Computed values

With r²SCAN on r²SCAN+rVV10 geometries, we obtain for an O atom (in C2H8HfInO3; bonded to Hf and In; accepting an H bond from O) of the adsorbed product of the step Hf-O-H* + InMe3 → Hf-O-InMe2* + CH4 (earlier: HfCl4 binds at O-H and loses Cl as HCl, then H2O replaces the grafted group's Cl with OH, releasing HCl (three times)) on SiO2(101) (α-cristobalite, single SiOH: 4.9 nm⁻²) (adsorbed at an areal density of 0.61/nm²) (remark: the product may have lower forms) a ground-state QTAIM charge of O of -1.28 e, a Bader charge of O with the core hole (hole charge included) of -0.76 e and a Bader electrons gained by the adsorbate upon core-hole creation (overestimates the charge transfer) of 0.19.

With r²SCAN on r²SCAN+rVV10 geometries, we obtain for a surface O atom (bonded to 3 Hf, and to Hf of the adsorbate; 1.3 Å below the adsorbate-free surface's top heavy atom) beside the adsorbed product of the step O-Hf(NEtMe)3* → O-Hf(NEtMe)(NMeCHMe)* + HNEtMe (earlier: Hf(NEtMe)4 binds at O-H and loses NEtMe as HNEtMe) on hydroxylated monoclinic HfO2(-111), with 2.3 terminal OH and 2.3 bridging OH per nm² (coverage 0.76 per nm²) (remark: the product may have lower forms) a ground-state QTAIM charge of O of -1.34 e and a Bader charge of O with the core hole (hole charge included) of -0.82 e.

With r²SCAN on r²SCAN+rVV10 geometries, we obtain for a surface O atom (bonded to 2 Al; 3.7 Å below the adsorbate-free surface's top heavy atom) beside reacted HF (split into F (on Al) and H (on O)) on pristine am-Al2O3 surface (adsorbed at an areal density of 0.90/nm²) (remark: one small patch, and a learned potential made the glass; other products may be lower) a ground-state QTAIM charge of O of -1.63 e and a Bader charge of O with the core hole (hole charge included) of -0.90 e.